compound	symmetry	functional	incompressibility [GPa]
ErHCl	R-3m	r2SCAN+rVV10	39
Ca2MgIr2Sn3	Cm	DFT (r2SCAN)	76
TaRhIr	P63/mmc	DFT (r2SCAN)	297
PBr₇	Pnma, no. 62	r2SCAN+rVV10	12
NbMnIrAl	F-43m	DFT (r2SCAN)	242
CrNi₁₅Zn₄	P4/mmm, no. 123	DFT (r2SCAN)	194
HfCuZn	P-62m	DFT (r2SCAN)	140
Ag₃SeF₂	Immm, no. 71	DFT (r2SCAN)	71
Ca₅Ta₄O₁₅	P-3c1, no. 165	DFT (r2SCAN)	157
Bi₃TeS₂	P-3m1, no. 164	r2SCAN+rVV10	33
Ti₂InSn	P4/mmm, no. 123	DFT (r2SCAN)	92
YGa₂Ge	P4/mmm, no. 123	DFT (r2SCAN)	76
TaO(AsO₄)	P4/n, no. 85	DFT (r2SCAN)	76
Ta₂O₃(TeO₃)₂	P2₁/c, no. 14	DFT (r2SCAN)	53
Rh₂VSn	I4/mmm, no. 139	DFT (r2SCAN)	192
CuNiIrS₄	Imma, no. 74	DFT (r2SCAN)	118